DFT results

crystal; space group; case; functional; result
Heusler AuCuZn₂; Fm3̄m; -2% uniaxial strain along [111]; r2SCAN+D3(BJ); "density of states within about 0.2 eV of the Fermi level 0.231 states/eV per atom; mean Fermi velocity 14.27 10⁵ m/s"
TiW₂Se₆; R3̄; -; rev-vdW-DF2; density of states within about 0.2 eV of the Fermi level 0.423 states/eV per atom
ZrWSi; P3m1; -; DFT-PBE; "density of states within about 0.2 eV of the Fermi level 0.552 states/eV per atom; mean Fermi velocity 3.823 10⁵ m/s; shear modulus (Hill average) 35.83 GPa; Young's modulus (Hill average) 99.45 GPa; elastic constant C11 194.6 GPa; elastic constant C12 99.23 GPa"
Sn₃Si₅; P3m1; on the lattice of Ge3Si5; DFT-PBE; density of states within about 0.2 eV of the Fermi level 0.235 states/eV per atom